compound	space group	theory	net magnetization [Bohr magnetons per atom]
HfVF6	Fm-3m, #225	PBE	0.00